Calculated properties

r²SCAN+U predicts that monoclinic PuInRb2Cl6 (space group P21/c, #14) has an opposite-spin valence band edge below the VBM of 0.36 eV and a width of the fully spin-polarized energy window above the CBM of 1.63 eV.

DFT (r2SCAN) gives tetragonal Ni4La2GeP3 (space group P-4m2, #115) an incompressibility of 136 GPa.